Computed values

NbMo5Pt2 (P-4m2), neutral Pt vacancy, 32-atom cell | DFT-r2SCAN | mean outward displacement of first-shell atoms from the defect site -0.076 Å | largest displacement magnitude among host-lattice atoms 0.124 Å
CrTi3C3N (Cm), neutral C vacancy (site 1 of 3), 32-atom cell | DFT-PBEsol | mean outward displacement of first-shell atoms from the defect site 0.077 Å | largest displacement magnitude among host-lattice atoms 0.113 Å
ZrRh6Ge4 (P-6m2, no. 187), Rh_Ge× defect (9-fold site), simulation box of 33 atoms | DFT-r2SCAN | mean outward displacement of first-shell atoms from the defect site -0.001 Å | largest displacement magnitude among host-lattice atoms 0.089 Å
Mg3Rh3In (R-3m), neutral Rh-on-Mg antisite, 28-atom cell | DFT-r2SCAN | mean outward displacement of first-shell atoms from the defect site -0.020 Å | largest displacement magnitude among host-lattice atoms 0.107 Å
CaMg2S3 (Immm, no. 71), V_Mg× defect, simulation box of 30 atoms | DFT-r2SCAN | mean outward displacement of first-shell atoms from the defect site 0.128 Å | largest displacement magnitude among host-lattice atoms 0.176 Å
TaNb4W5 (P4/mmm, no. 123), V_W× defect (site 1 of 3), simulation box of 40 atoms | DFT-r2SCAN | mean outward displacement of first-shell atoms from the defect site -0.029 Å | largest displacement magnitude among host-lattice atoms 0.034 Å
YRh2Zn3 (P6/mmm), neutral Y vacancy, 36-atom cell | DFT-r2SCAN | mean outward displacement of first-shell atoms from the defect site 0.005 Å | largest displacement magnitude among host-lattice atoms 0.060 Å
Sc2SnAs (R-3m, no. 166), Sc_As× defect, simulation box of 28 atoms | DFT-r2SCAN | mean outward displacement of first-shell atoms from the defect site 0.491 Å | largest displacement magnitude among host-lattice atoms 0.533 Å
Ga7As6Sb (Cm, no. 8), Sb_As× defect (site 5 of 6), simulation box of 42 atoms | DFT-r2SCAN | mean outward displacement of first-shell atoms from the defect site 0.130 Å | largest displacement magnitude among host-lattice atoms 0.131 Å
FePt4Ni4 (I4/mmm, no. 139), V_Ni× defect, simulation box of 27 atoms | DFT-r2SCAN | mean outward displacement of first-shell atoms from the defect site -0.023 Å | largest displacement magnitude among host-lattice atoms 0.033 Å
Y3ScIn4 (P4/mmm, no. 123), V_In× defect (8-fold site), simulation box of 32 atoms | DFT-r2SCAN | mean outward displacement of first-shell atoms from the defect site -0.066 Å | largest displacement magnitude among host-lattice atoms 0.102 Å
Ti2Si3C5 (Imm2, no. 44), V_C× defect (next to 4 Si), simulation box of 50 atoms | DFT-r2SCAN | mean outward displacement of first-shell atoms from the defect site 0.211 Å | largest displacement magnitude among host-lattice atoms 0.352 Å